## AlAgTe2 (I-42d), +0.8% uniaxial deformation along [110]
PBEsol results
lowest zone-center optical phonon frequency (negative if imaginary): 31.77 cm⁻¹

## L21 AlCu2Ti, +0.8% isotropic strain within the (001) plane
PBEsol results
lowest zone-center optical phonon frequency (negative if imaginary): 141.0 cm⁻¹